[r²SCAN + spin-orbit coupling] Cs3Sn2Cl7 in I4/mmm: VB spin splitting = 0.00 meV, valence-band linear Rashba/Dresselhaus spin-splitting coefficient = 0.00 eV Å, conduction-band spin splitting = 0.00 meV, CB spin-splitting coefficient α = 0.00 eV Å
[r²SCAN + spin-orbit coupling] SrTeO3 in P21/c, No. 14: VB spin splitting = 0.00 meV, valence-band linear Rashba/Dresselhaus spin-splitting coefficient = 0.00 eV Å, conduction-band spin splitting = 0.00 meV, CB spin-splitting coefficient α = 0.00 eV Å
[r²SCAN + spin-orbit coupling] C6H14MgN8O14 in P-1, No. 2: VB spin splitting = 0.00 meV, valence-band linear Rashba/Dresselhaus spin-splitting coefficient = 0.00 eV Å, conduction-band spin splitting = 0.00 meV, CB spin-splitting coefficient α = 0.00 eV Å
[r²SCAN + spin-orbit coupling] KPdPS4 in I4/mcm, No. 140: VB spin splitting = 0.00 meV, valence-band linear Rashba/Dresselhaus spin-splitting coefficient = 0.00 eV Å, conduction-band spin splitting = 0.00 meV, CB spin-splitting coefficient α = 0.00 eV Å
[r²SCAN + spin-orbit coupling] Ga2AsS4 in P4/nnc: VB spin splitting = 0.00 meV, valence-band linear Rashba/Dresselhaus spin-splitting coefficient = 0.00 eV Å, conduction-band spin splitting = 0.00 meV, CB spin-splitting coefficient α = 0.00 eV Å
[r²SCAN + spin-orbit coupling] Ca4PbSn in P4/mmm: VB spin splitting = 0.00 meV, valence-band linear Rashba/Dresselhaus spin-splitting coefficient = 0.00 eV Å, conduction-band spin splitting = 0.00 meV, CB spin-splitting coefficient α = 0.00 eV Å
[r²SCAN + spin-orbit coupling] BaAs in P-62m, No. 189: VB spin splitting = 0.00 meV, conduction-band spin splitting = 0.00 meV
[r²SCAN + spin-orbit coupling] LiVN2 in I-42d, No. 122: VB spin splitting = 4 meV, conduction-band spin splitting = 0.00 meV
[r²SCAN + spin-orbit coupling] LiBa2CuH6 in Fm-3m, No. 225: VB spin splitting = 0.00 meV, valence-band linear Rashba/Dresselhaus spin-splitting coefficient = 0.00 eV Å, conduction-band spin splitting = 0.00 meV, CB spin-splitting coefficient α = 0.00 eV Å
[r²SCAN + spin-orbit coupling] Bi2O3 in P42/nmc, No. 137: VB spin splitting = 0.00 meV, valence-band linear Rashba/Dresselhaus spin-splitting coefficient = 0.00 eV Å, conduction-band spin splitting = 0.00 meV, CB spin-splitting coefficient α = 0.00 eV Å
[r²SCAN + spin-orbit coupling] BaCu6Ge2S8 in Pbcm, No. 57: VB spin splitting = 0.00 meV, valence-band linear Rashba/Dresselhaus spin-splitting coefficient = 0.00 eV Å, conduction-band spin splitting = 0.00 meV, CB spin-splitting coefficient α = 0.00 eV Å
[r²SCAN + spin-orbit coupling] LiMgBeH5 in C2/c, No. 15: VB spin splitting = 0.00 meV, valence-band linear Rashba/Dresselhaus spin-splitting coefficient = 0.00 eV Å, conduction-band spin splitting = 0.00 meV, CB spin-splitting coefficient α = 0.00 eV Å